At the r2SCAN+D3(BJ) level, BiN2F5 (space group Immm) shows a calculated band gap of 3.14 eV.
At the MACE-MPA-0 (machine-learned potential) level, Rh2ZnAl (space group P4/mmm) (remark: without LO-TO splitting) shows a top optical phonon of 304 cm⁻¹.
According to AFQMC, tristrontium diphosphide (space group P-3m1, trigonal) has a cohesive energy of 3.583 eV/atom.
At the TM level, Sc2Te (space group P4/nmm) shows an energy of formation of -0.78 eV per atom.
At the DFT (LDA) level, InSnAu4 (space group Cmmm, orthorhombic) (remark: doubtful: it relaxed to a cell whose proportions differ from the given one's by over 8%) shows a volume of 18.6 Å³ per atom.
According to r2SCAN+D3(BJ), NbV2MoB4 (space group Amm2) has an energy of formation of -0.81 eV per atom.
At the CHGNet 0.3.0 (machine-learned potential) level, GaNiO3 (space group P6_3/mmc, hexagonal) (remark: without LO-TO splitting) shows a top optical phonon of 530 cm⁻¹.
According to PBE0, Pt3TiZr2GeSi2 (space group Imm2, orthorhombic) (under +0.75% shear between [010] and [001]) has a calculated band gap of 2.34 eV.
At the DFT-r2SCAN level, Mg3BeSeTeS2 (space group Cm, monoclinic) shows a shortest distance from Te to its first shell of neighbours of 2.485 Å and a longest distance from Te to its first shell of neighbours of 2.791 Å.
According to DFT-PBEsol, SnAl2HgBr4 (space group C2/m, monoclinic) has a calculated band gap of 0.00 eV.
At the DFT-PBEsol level, BAlNAs (space group R3m, rhombohedral) shows a density of 4.242 g/cm³, a mean distance to the nearest neighbour of 1.850 Å, a lattice constant a of 2.947 Å, a lattice constant c of 39.59 Å and a mean distance from the B site to its first shell of neighbours of 1.687 Å.
At the BLYP level, RbNaCaH4 (space group I4mm) (remark: without LO-TO splitting) shows a top optical phonon of 1164 cm⁻¹.
At the rVV10 level, VWS2Se2 (space group P3m1, trigonal) shows a volume of 19.6 Å³ per atom.
At the PET-OMat-S (machine-learned potential) level, InRu3Ti4 (space group P4/mmm, tetragonal) shows an energy of formation of -0.47 eV per atom.
According to DFT-PBEsol, AgCuSrGeS3Se (space group P1, triclinic) has a mean distance from Cu to its 5 nearest neighbours of 2.492 Å.
At the SevenNet-l3i5 (machine-learned potential) level, VSiW (space group I4mm, tetragonal) shows a lowest optical phonon at the zone centre (negative if imaginary) of 137.8 cm⁻¹.
At the HSE12s level, InSrN (space group P4/nmm, tetragonal) shows a density of states within about 0.2 eV of the Fermi level of 0.133 states/eV per atom, a shear modulus (Hill average) of 38.91 GPa, a Young's modulus (Hill average) of 97.61 GPa, an elastic constant C11 of 99.96 GPa, an elastic constant C12 of 44.89 GPa and an elastic constant C13 of 38.28 GPa.
At the DFT-PBEsol level, ordered Al0.8Ga0.2N (space group Immm, orthorhombic) (under biaxial strain of -3.6% in the (001) plane) shows an energy relative to the unstrained cell of 48.12 meV/atom and a mean in-plane stress, positive in tension of -26.68 GPa.
According to r2SCAN+D3(BJ), V2WTaS8 (space group P3m1, trigonal) (remark: without LO-TO splitting) has a top optical phonon of 436 cm⁻¹.
At the r2SCAN-L level, TiRhPtAl (space group I-4m2) (on the lattice of TiCoPtAl) shows a mean Fermi velocity of 3.102 10⁵ m/s.
At the DFT-r2SCAN level, AlAgCd2Te4 (space group I-42m, tetragonal) shows an elastic Debye temperature of 176.1 K.
According to rVV10, SnW2S3Se3 (space group Cm, monoclinic) (under biaxial strain of +1.6% in the (001) plane) has a lowest optical phonon at the zone centre (negative if imaginary) of 36.37 cm⁻¹.
According to rSCAN, GaAl2P2Sb (space group I-4m2) (-1.2% uniaxial strain along [001]) has a calculated band gap of 1.23 eV.
According to PET-OMAD-S (machine-learned potential), ordered Cd0.5Zn0.5S0.25Se0.75 (space group P3m1, trigonal) has a bulk modulus of 58 GPa.
At the DFT-r2SCAN level, ZrYB4 (space group P6/mmm, hexagonal) (superlattice with a 1 + 1 repeat) (remark: doubtful: two programs disagree under PBEsol) shows a resistivity from phonons at 300 K (along c) of 11.21 μΩ cm.
At the r2SCAN+D3(BJ) level, GaCl2I (space group C2/m, monoclinic) (pressurized to 6 GPa) shows a lowest optical phonon at the zone centre (negative if imaginary) of -27.83 cm⁻¹.
At the DFT-r2SCAN level, GaW2C (space group R3m, rhombohedral) (under biaxial strain of +1.2% in the (0001) plane) shows a density of states within about 0.2 eV of the Fermi level of 0.562 states/eV per atom, a mean Fermi velocity of 5.063 10⁵ m/s, an energy relative to the unstrained cell of 1.946 meV/atom and a mean in-plane stress, positive in tension of 2.227 GPa.
According to DFT-HSE06, Ni3RhZr8 (space group P422) has a volume of 18.6 Å³ per atom.
At the DFT-r2SCAN level, Sc2N (space group I4_1/amd, tetragonal) shows a volume of 16.0 Å³ per atom.
At the DFT-HSE06 level, 1T-silicon ditelluride (+2.4% (0001) biaxial strain, out-of-plane dimension fixed) shows a density of states within about 0.2 eV of the Fermi level of 0.330 states/eV per atom and a mean Fermi velocity of 4.405 10⁵ m/s.
At the r2SCAN+D3(BJ)-ATM+SOC level, InScRb2Br6 (space group R-3, rhombohedral) shows a calculated band gap of 2.47 eV.
According to DFT-r2SCAN, Ta2NbSb (space group Ama2) has a volume of 18.3 Å³ per atom.